Simulation summary

Crystal & Space group & Method & Calculated band gap Eg [eV] \\
\hline
Ce5C2Cl9 & P-1 & HSE06 hybrid DFT & 2.43 \\
Tc2Ba3O7 & I4/mmm & HSE06 hybrid DFT & 2.87 \\